crystal & system & theory & remark & result \\
\hline
dissociation of adsorbed SiHOC(CH₃)(CHC(CH₃)(O)) into acac* and SiH* on Mo(321) & acac: acetylacetonate & harmonic transition-state theory on RPBE//rev-vdW-DF2 & no saddle, as the path falls straight to the products & log10 kf(200 °C) in s⁻¹ 12.5; log10 kf(300 °C) in s⁻¹ 12.5; log10 kf(400 °C) in s⁻¹ 12.6; log₁₀(k_−1/s⁻¹), reverse step, per site with θ = 1 for each reacting adsorbate, T = 300 °C 8.4 \\
Mo(NH₃)I* → Mo(NH₂)I* + H* on the Mo/N-terminated β-Mo₂N(001) surface & - & harmonic transition-state theory on r2SCAN+rVV10//rev-vdW-DF2 & the same calculation in rev-vdW-DF2 missed its lab check on barriers & log10 kf(200 °C) in s⁻¹ 4.1; log10 kf(300 °C) in s⁻¹ 5.4; log10 kf(400 °C) in s⁻¹ 6.3 \\
the reaction AlH2(N(CH3)3)* → AlH2* + N(CH3)3* on Al/Rh-terminated RhAl(110) & - & harmonic transition-state theory on rev-vdW-DF2 & this method missed its lab check on barriers & log10 kf(200 °C) in s⁻¹ 5.7; log10 kf(300 °C) in s⁻¹ 7.1; log10 kf(400 °C) in s⁻¹ 8.1; log₁₀(k_−1/s⁻¹), reverse step, per site with θ = 1 for each reacting adsorbate, T = 300 °C 8.5 \\
the reaction HI* + O* → OH* + I* on Si-terminated TaSi2(10-12) & - & harmonic transition-state theory on r2SCAN+rVV10//rev-vdW-DF2 & the same calculation in rev-vdW-DF2 missed its lab check on barriers; the surface itself rearranges & log10 of the forward rate constant in s⁻¹ at 200 °C, per site at unit coverages 11.5; log10 of the forward rate constant in s⁻¹ at 300 °C, per site at unit coverages 11.7; log10 of the forward rate constant in s⁻¹ at 400 °C, per site at unit coverages 11.8; log₁₀(k_−1/s⁻¹), reverse step, per site with θ = 1 for each reacting adsorbate, T = 300 °C 3.7 \\
SiI₂* dissociation to SiI* + I* at the (111) surface of copper & - & harmonic transition-state theory on optB88-vdW//rev-vdW-DF2 & the same calculation in rev-vdW-DF2 missed its lab check on barriers; no saddle was found on the path & log10 kf(200 °C) in s⁻¹ 13.0; log10 kf(300 °C) in s⁻¹ 13.1; log10 kf(400 °C) in s⁻¹ 13.1; log₁₀(k_−1/s⁻¹), reverse step, per site with θ = 1 for each reacting adsorbate, T = 300 °C 9.5; common logarithm of the reaction probability per molecule striking the surface from the gas at 300 °C 0.0 \\
the reaction Al(EtCp)(CH3)* → Al(CH3)* + (EtCp)* on Al/Ni-terminated NiAl(110) & - & harmonic transition-state theory on optB88-vdW//rev-vdW-DF2 & the same calculation in rev-vdW-DF2 missed its lab check on barriers & log10 kf(200 °C) in s⁻¹ 7.7; log10 kf(300 °C) in s⁻¹ 8.5; log10 kf(400 °C) in s⁻¹ 9.1; log₁₀(k_−1/s⁻¹), reverse step, per site with θ = 1 for each reacting adsorbate, T = 300 °C 10.0 \\
the reaction NbF5* + SiH3* → NbF4* + SiH3F* on Si-terminated NbSi2(10-12) & - & harmonic transition-state theory on rev-vdW-DF2 & this method missed its lab check on barriers; the saddle is only one stage's, and another may be higher; a lower path, on which other bonds change too, may exist; DFT didn't follow the whole path & log10 of the forward rate constant in s⁻¹ at 200 °C, per site at unit coverages 4.2; log10 of the forward rate constant in s⁻¹ at 300 °C, per site at unit coverages 5.7; log10 of the forward rate constant in s⁻¹ at 400 °C, per site at unit coverages 6.9; log₁₀(k_−1/s⁻¹), reverse step, per site with θ = 1 for each reacting adsorbate, T = 300 °C -0.3 \\
reaction cyclo[C(CH2CH3)CH2CHCHCHCH]* → PhEt* + H* on Ru(10-15) & PhEt: ethylbenzene & harmonic transition-state theory on optB88-vdW//rev-vdW-DF2 & the same calculation in rev-vdW-DF2 missed its lab check on barriers & log10 kf(200 °C) in s⁻¹ 8.7; log10 kf(300 °C) in s⁻¹ 9.5; log10 kf(400 °C) in s⁻¹ 10.0; log₁₀(k_−1/s⁻¹), reverse step, per site with θ = 1 for each reacting adsorbate, T = 300 °C 3.4 \\
the reaction SiF3CH3* → CH3* + SiF3* on Si-terminated C49-TiSi2(021) (axes a < c < b) & - & harmonic transition-state theory on r2SCAN+rVV10//rev-vdW-DF2 & the same calculation in rev-vdW-DF2 missed its lab check on barriers & log10 kf(200 °C) in s⁻¹ -8.6; log10 kf(300 °C) in s⁻¹ -5.1; log10 kf(400 °C) in s⁻¹ -2.6; log₁₀(k_−1/s⁻¹), reverse step, per site with θ = 1 for each reacting adsorbate, T = 300 °C -10.7; common logarithm of the reaction probability per molecule striking the surface from the gas at 300 °C -18.2 \\
the reaction Rh(CH2CHCHCH2)* → Rh(CH2CHCHCH)* + H* on Rh(111) & - & harmonic transition-state theory on rev-vdW-DF2 & this method missed its lab check on barriers & log10 kf(200 °C) in s⁻¹ 9.5; log10 kf(300 °C) in s⁻¹ 10.0; log10 kf(400 °C) in s⁻¹ 10.4; log₁₀(k_−1/s⁻¹), reverse step, per site with θ = 1 for each reacting adsorbate, T = 300 °C 7.7 \\
the reaction Al(C2H5)Br2* → AlBr2* + C2H5* on Al-terminated Al3Ti(110) & - & harmonic transition-state theory on RPBE//rev-vdW-DF2 & - & log10 kf(200 °C) in s⁻¹ 7.9; log10 kf(300 °C) in s⁻¹ 8.7; log10 kf(400 °C) in s⁻¹ 9.2; log₁₀(k_−1/s⁻¹), reverse step, per site with θ = 1 for each reacting adsorbate, T = 300 °C 9.4; common logarithm of the reaction probability per molecule striking the surface from the gas at 300 °C -1.5 \\
splitting of Ti(NH₂)(HF)F* into Ti(NH₂)F* + HF* on the mixed nitrogen/titanium-terminated TiN(100) surface & - & harmonic transition-state theory on rev-vdW-DF2 & this method missed its lab check on barriers; freeing the products takes more than this barrier; a reactant or product has no intact minimum & log10 kf(200 °C) in s⁻¹ 10.8; log10 kf(300 °C) in s⁻¹ 11.2; log10 kf(400 °C) in s⁻¹ 11.4 \\
elementary step HCHO* → HCO* + H* at the Hf/N-terminated (100) surface of HfN & - & harmonic transition-state theory on optB88-vdW//rev-vdW-DF2 & the same calculation in rev-vdW-DF2 missed its lab check on barriers; the program warned about an electronic state & log10 kf(200 °C) in s⁻¹ 3.2; log10 kf(300 °C) in s⁻¹ 4.9; log10 kf(400 °C) in s⁻¹ 6.1; log₁₀(k_−1/s⁻¹), reverse step, per site with θ = 1 for each reacting adsorbate, T = 300 °C 8.1; common logarithm of the reaction probability per molecule striking the surface from the gas at 300 °C 0.0 \\
the reaction MoH2(cyclo[CCHCHCHCH])(Cp)* → MoH2(Cp)* + cyclo[CCHCHCHCH]* on Si-terminated Mo3Si(110) & - & harmonic transition-state theory on r2SCAN+rVV10//rev-vdW-DF2 & the same calculation in rev-vdW-DF2 missed its lab check on barriers & log10 kf(200 °C) in s⁻¹ 4.6; log10 kf(300 °C) in s⁻¹ 6.2; log10 kf(400 °C) in s⁻¹ 7.3; log₁₀(k_−1/s⁻¹), reverse step, per site with θ = 1 for each reacting adsorbate, T = 300 °C 5.2 \\
splitting of CHNH₂* into NH₂* + CH* on the mixed aluminum/cobalt-terminated CoAl(110) surface & - & harmonic transition-state theory on rev-vdW-DF2 & this method missed its lab check on barriers & log10 kf(200 °C) in s⁻¹ 8.5; log10 kf(300 °C) in s⁻¹ 9.5; log10 kf(400 °C) in s⁻¹ 10.1; log₁₀(k_−1/s⁻¹), reverse step, per site with θ = 1 for each reacting adsorbate, T = 300 °C 3.1 \\
the reaction BOCH(CH2N(CH3)2)(CH3)* → dmap* + B* on Ni(111) & dmap: 1-dimethylamino-2-propoxide & harmonic transition-state theory on optB88-vdW//rev-vdW-DF2 & the same calculation in rev-vdW-DF2 missed its lab check on barriers & log10 kf(200 °C) in s⁻¹ -12.0; log10 kf(300 °C) in s⁻¹ -7.7; log10 kf(400 °C) in s⁻¹ -4.7; log₁₀(k_−1/s⁻¹), reverse step, per site with θ = 1 for each reacting adsorbate, T = 300 °C 4.4 \\
CH₂N(ads) → HCN(ads) + H(ads) on Al-terminated γ-TiAl(110) & - & harmonic transition-state theory on r2SCAN+rVV10//rev-vdW-DF2 & the same calculation in rev-vdW-DF2 missed its lab check on barriers; the slab's lower magnetic state isn't used & log10 kf(200 °C) in s⁻¹ 7.3; log10 kf(300 °C) in s⁻¹ 8.3; log10 kf(400 °C) in s⁻¹ 9.0; log₁₀(k_−1/s⁻¹), reverse step, per site with θ = 1 for each reacting adsorbate, T = 300 °C 5.8 \\
splitting of SiI₃CH₃* into CH₃* and SiI₃* on the tetragonal WSi₂(112) surface with silicon as the outermost layer & - & harmonic transition-state theory on rev-vdW-DF2 & this method missed its lab check on barriers; only an estimate, as no saddle converged & log10 kf(200 °C) in s⁻¹ -0.1; log10 kf(300 °C) in s⁻¹ 2.4; log10 kf(400 °C) in s⁻¹ 4.1; log₁₀(k_−1/s⁻¹), reverse step, per site with θ = 1 for each reacting adsorbate, T = 300 °C -9.4; common logarithm of the reaction probability per molecule striking the surface from the gas at 300 °C -8.6 \\
the reaction SiCl* + H* → HCl* + Si* on Si-terminated IrSi(011) (axes b < a < c) & - & harmonic transition-state theory on r2SCAN+rVV10//rev-vdW-DF2 & the same calculation in rev-vdW-DF2 missed its lab check on barriers & log10 of the forward rate constant in s⁻¹ at 200 °C, per site at unit coverages -5.0; log10 of the forward rate constant in s⁻¹ at 300 °C, per site at unit coverages -1.8; log10 of the forward rate constant in s⁻¹ at 400 °C, per site at unit coverages 0.5; log₁₀(k_−1/s⁻¹), reverse step, per site with θ = 1 for each reacting adsorbate, T = 300 °C 9.6 \\
reaction CoCp(CO)2* + H* → Co(CO)2* + CpH* on Co(0001) & - & harmonic transition-state theory on rev-vdW-DF2 & this method missed its lab check on barriers; only an estimate, as no saddle converged & log10 of the forward rate constant in s⁻¹ at 200 °C, per site at unit coverages -10.0; log10 of the forward rate constant in s⁻¹ at 300 °C, per site at unit coverages -5.9; log10 of the forward rate constant in s⁻¹ at 400 °C, per site at unit coverages -3.1; log₁₀(k_−1/s⁻¹), reverse step, per site with θ = 1 for each reacting adsorbate, T = 300 °C -1.8 \\
the reaction RuCl2(CO)3* + H* → RuCl(CO)3* + HCl* on Al-terminated RuAl(100) & - & harmonic transition-state theory on r2SCAN+rVV10//rev-vdW-DF2 & the same calculation in rev-vdW-DF2 missed its lab check on barriers; only an estimate, as no saddle converged & log10 of the forward rate constant in s⁻¹ at 200 °C, per site at unit coverages -6.5; log10 of the forward rate constant in s⁻¹ at 300 °C, per site at unit coverages -3.1; log10 of the forward rate constant in s⁻¹ at 400 °C, per site at unit coverages -0.8; log₁₀(k_−1/s⁻¹), reverse step, per site with θ = 1 for each reacting adsorbate, T = 300 °C 5.3 \\
surface reaction CCCCC(ads) → CCCC(ads) + C(ads) on Si-terminated PtSi(011) (lattice constants b < a < c) & - & harmonic transition-state theory on r2SCAN+rVV10//rev-vdW-DF2 & the same calculation in rev-vdW-DF2 missed its lab check on barriers; a much lower path may exist & log10 kf(200 °C) in s⁻¹ -11.6; log10 kf(300 °C) in s⁻¹ -7.3; log10 kf(400 °C) in s⁻¹ -4.3; log₁₀(k_−1/s⁻¹), reverse step, per site with θ = 1 for each reacting adsorbate, T = 300 °C 0.7 \\
the reaction SiBr2N(CH3)2* → N(CH3)2* + SiBr2* on Si-terminated ZrSi2(021) (axes c < a < b) & - & harmonic transition-state theory on rev-vdW-DF2 & this method missed its lab check on barriers & log10 kf(200 °C) in s⁻¹ 7.5; log10 kf(300 °C) in s⁻¹ 8.3; log10 kf(400 °C) in s⁻¹ 8.9; log₁₀(k_−1/s⁻¹), reverse step, per site with θ = 1 for each reacting adsorbate, T = 300 °C 3.6 \\
loss of one H atom from adsorbed Si₂H₆ to the surface, forming SiH₃SiH₂* and H*, on Si-terminated NiSi₂(111) & - & harmonic transition-state theory on rev-vdW-DF2 & this method missed its lab check on barriers & log10 kf(200 °C) in s⁻¹ 7.0; log10 kf(300 °C) in s⁻¹ 7.9; log10 kf(400 °C) in s⁻¹ 8.5; log₁₀(k_−1/s⁻¹), reverse step, per site with θ = 1 for each reacting adsorbate, T = 300 °C 1.8; common logarithm of the reaction probability per molecule striking the surface from the gas at 300 °C -4.4 \\
surface reaction Sc(cyclo[C(CH₂)CHCHCHCH])(ads) → Sc(ads) + cyclo[C(CH₂)CHCHCHCH](ads) on Al₃Sc(111) (Al/Sc termination) & - & harmonic transition-state theory on rev-vdW-DF2 & this method missed its lab check on barriers; a much lower path may exist; DFT didn't follow the whole path & log10 kf(200 °C) in s⁻¹ -7.4; log10 kf(300 °C) in s⁻¹ -3.8; log10 kf(400 °C) in s⁻¹ -1.3; log₁₀(k_−1/s⁻¹), reverse step, per site with θ = 1 for each reacting adsorbate, T = 300 °C 6.2 \\
detachment of CH₃C(O)CC(CH₃)O from the Ir adatom of Ir(CH₃C(O)CC(CH₃)O)* on Ir(211), with CH₃C(O)CC(CH₃)O remaining on the surface & - & harmonic transition-state theory on rev-vdW-DF2 & this method missed its lab check on barriers; no saddle, and the path may rise further & log10 kf(200 °C) in s⁻¹ 6.5; log10 kf(300 °C) in s⁻¹ 7.5; log10 kf(400 °C) in s⁻¹ 8.3; log₁₀(k_−1/s⁻¹), reverse step, per site with θ = 1 for each reacting adsorbate, T = 300 °C 5.9 \\
reaction Al(N(CH3)2)2(CH3)* → Al(N(CH3)2)2* + CH3* on Al-terminated Al3Ta(110) & - & harmonic transition-state theory on optB88-vdW//rev-vdW-DF2 & the same calculation in rev-vdW-DF2 missed its lab check on barriers & log10 kf(200 °C) in s⁻¹ 1.3; log10 kf(300 °C) in s⁻¹ 3.4; log10 kf(400 °C) in s⁻¹ 4.9; log₁₀(k_−1/s⁻¹), reverse step, per site with θ = 1 for each reacting adsorbate, T = 300 °C 7.3; common logarithm of the reaction probability per molecule striking the surface from the gas at 300 °C 0.0 \\
Ta(NH₃)Cl₄* → Ta(NH₂)Cl₄* + H* on the N-terminated ε-TaN(101̄1) surface & - & harmonic transition-state theory on optB88-vdW//rev-vdW-DF2 & the same calculation in rev-vdW-DF2 missed its lab check on barriers & log10 kf(200 °C) in s⁻¹ 2.9; log10 kf(300 °C) in s⁻¹ 4.6; log10 kf(400 °C) in s⁻¹ 5.8 \\
surface reaction CH₃N* → CH₃* + N* on the Si-terminated MnP-type RhSi(011) surface (axes b < a < c) & - & harmonic transition-state theory on r2SCAN+rVV10//rev-vdW-DF2 & the same calculation in rev-vdW-DF2 missed its lab check on barriers & log10 kf(200 °C) in s⁻¹ -10.1; log10 kf(300 °C) in s⁻¹ -6.1; log10 kf(400 °C) in s⁻¹ -3.2; log₁₀(k_−1/s⁻¹), reverse step, per site with θ = 1 for each reacting adsorbate, T = 300 °C -7.8 \\
loss of one H atom from adsorbed CH₃CHCH to the surface, forming CH₃CCH* and H*, on Si-terminated CoSi₂(111) & - & harmonic transition-state theory on rev-vdW-DF2 & this method missed its lab check on barriers & log10 kf(200 °C) in s⁻¹ 4.1; log10 kf(300 °C) in s⁻¹ 5.7; log10 kf(400 °C) in s⁻¹ 6.8; log₁₀(k_−1/s⁻¹), reverse step, per site with θ = 1 for each reacting adsorbate, T = 300 °C 4.3 \\
the reaction AlH2(CH3)* → AlH(CH3)* + H* on Al/Ir-terminated IrAl(110) & - & harmonic transition-state theory on r2SCAN+rVV10//rev-vdW-DF2 & the same calculation in rev-vdW-DF2 missed its lab check on barriers; a bond is so stretched that an adsorbate may be little more than its pieces & log10 kf(200 °C) in s⁻¹ 12.2; log10 kf(300 °C) in s⁻¹ 12.4; log10 kf(400 °C) in s⁻¹ 12.6; log₁₀(k_−1/s⁻¹), reverse step, per site with θ = 1 for each reacting adsorbate, T = 300 °C 10.1 \\
the reaction Ni(tmeda)Cl2* + SiH3* → Ni(tmeda)Cl* + SiH3Cl* on Ni/Si-terminated NiSi(111) & tmeda: tetramethylethylenediamine & harmonic transition-state theory on RPBE//rev-vdW-DF2 & no saddle, as the path falls straight to the products; further bonds break past the saddle & log10 of the forward rate constant in s⁻¹ at 200 °C, per site at unit coverages -0.2; log10 of the forward rate constant in s⁻¹ at 300 °C, per site at unit coverages 1.8; log10 of the forward rate constant in s⁻¹ at 400 °C, per site at unit coverages 3.2; log₁₀(k_−1/s⁻¹), reverse step, per site with θ = 1 for each reacting adsorbate, T = 300 °C -2.3 \\